First-principles data

Li2BaSrF6 (space group P4/mmm) by DFT-PBEsol => bulk modulus K 81 GPa
LaYGeO5 (space group Pc) by DFT-PBE => bulk modulus K 86 GPa
Si by DFT (LDA) => bulk modulus K 97 GPa; vs measured: bulk modulus 98 GPa (isothermal)
Mg2Hg2SeTe3 (space group Pm) by PET-OMAD-S (machine-learned potential) => bulk modulus K 38 GPa
WMnAs (space group P4/nmm) by DFT-PBE => bulk modulus K 207 GPa
LuYO3 (space group Cm) by MACE-MPA-0 (machine-learned potential) => bulk modulus K 125 GPa
MoGeSi (space group Pnma) by MACE-MPA-0 (machine-learned potential) => bulk modulus K 191 GPa
InGa5Al2P6Sb2 (space group Pm) by MACE-MPA-0+D3(BJ) (machine-learned potential) => bulk modulus K 72 GPa
TaNb2N5 (space group Cmc2_1) by MACE-MPA-0 (machine-learned potential) => bulk modulus K 198 GPa
InGa2AlSb3As (space group Cm) by PET-OMAD-S (machine-learned potential) => bulk modulus K 48 GPa
TaNbB2 (space group Amm2) by PET-OMAD-S (machine-learned potential) => bulk modulus K 247 GPa
AlGa3B2P6 (space group Pm) by SevenNet-0+D3(BJ) (machine-learned potential) => bulk modulus K 94 GPa
Ni2GeSi (space group Pmm2) by DFT-PBE => bulk modulus K 151 GPa
Sn2AuAg4In5 (space group Cm) by PET-MAD-S 1.6 (machine-learned potential) => bulk modulus K 52 GPa
In2AlPAs2 (space group Cm) by DFT-PBE => bulk modulus K 58 GPa
Cd3HgSeS3 (space group Pm) by Stillinger-Weber (force field) => bulk modulus K 61 GPa
PtNiGeSi (space group Pmc2_1) by MACE-MPA-0 (machine-learned potential) => bulk modulus K 151 GPa
SnSi3Ge4 (space group P-43m) by DFT (LDA) => bulk modulus K 77 GPa
Fe5Ni (space group Cmmm) by EAM (force field) => bulk modulus K 183 GPa
SnPtS3Se (space group Pm) by PBE+D3(BJ) => bulk modulus K 44 GPa
MgZnSi2O6 (space group R3) by MACE-MPA-0 (machine-learned potential) => bulk modulus K 178 GPa
Ta2WRu (space group P4/mmm) by DFT-PBEsol => bulk modulus K 270 GPa
Al4AsP3 (space group P-43m) by DFT-PBE => bulk modulus K 79 GPa
PdNiSi2 (space group Pmm2) by SevenNet-l3i5 (machine-learned potential) (remark: doubtful: it relaxed to a cell whose proportions differ from the given one's by over 8%) => bulk modulus K 179 GPa